Simulation summary

CrAu7 [P4/mmm] by PET-OMat-S (machine-learned potential) (remark: without LO-TO splitting) → highest optical phonon frequency at Γ 175 cm-1
ZrPt5Co2 [I4/mmm] by SevenNet-l3i5 (machine-learned potential) → GH 78.57 GPa, aggregate Young's modulus Y (VRH) 211.9 GPa, elastic stiffness coefficient c11 324.8 GPa, elastic stiffness coefficient c12 216.3 GPa, elastic stiffness coefficient c13 186.1 GPa, elastic stiffness coefficient c33 281.6 GPa
Pb2AlTaO6 [P4/mmm], on the lattice of Pb2FeTaO6 by DFT (r2SCAN) → median of the optical transition energies 6.425 eV
Sc2Pt2Al [Immm] by DFT (PBEsol) → bulk modulus B 140 GPa